Calculated properties

According to DFT-PBEsol, Mo_Si at the Σ5 (310)[001] STGB in fluorite-type CoSi₂ (solute concentration per unit boundary area: 1.12 nm⁻²) (remark: not checked against measurements; a lower structure may exist) has a segregation energy from the same sort of site in bulk CoSi₂ (negative if bound) at the most stable site of -0.82 eV.